Simulation summary

SevenNet-0 (machine-learned potential) predicts that the (11-20) Ga<sub>2</sub>NP surface (space group #160) (d<sub>slab</sub> = 3.5 Å) has a surface energy per unit area of 0.31 J m-2.
SCAN predicts that the neutral O interstitial (O<sub>i</sub>) in NbSiC<sub>2</sub> (space group #186) (32-atom supercell, elemental reference states) (remark: doubtful: it includes the strain energy of another functional's geometry) has a formation enthalpy of -1.48 eV.